DFT results

* Cd4Pt4Si3Ge in Pm: PET-OMAD-S (machine-learned potential) (remark: doubtful: it relaxed to a cell whose proportions differ from the given one's by over 8%) E_form -0.41 eV atom⁻¹
* monoclinic TiNbSi4 (001) in C2/m, 21.5 Å film: LDA (remark: doubtful: it includes the strain energy of another functional's geometry) γ_surf 1.91 J/m²
* cubic MgTiAuAg (110) in F-43m, 9.1 Å film: HSE06 calculated band-gap energy 0.00 eV
* tetragonal CaLaPd5As2 in P4/mmm, neutral antisite arsenic on the palladium sublattice (As_Pd) (12-fold site), 36-atom cell, from the pure elements: HSE06 (remark: doubtful: it includes the strain energy of another functional's geometry) ΔEf 1.33 eV